Computed values

With r2SCAN+rVV10, we obtain for one H2O molecule in HfAl2O5 in non-crystalline form (lowest-energy site in one cell, centered 2.27 Å from the nearest atom of the pristine glass, shortest contact H–O 1.44 Å) (remark: not checked against measurements; a learned potential made the glass; for the intact gas, which may also react with the glass) an energy of solution from the gas phase (negative if energetically favourable) of -0.48 eV and a ZPE correction to E_sol of 0.12 eV.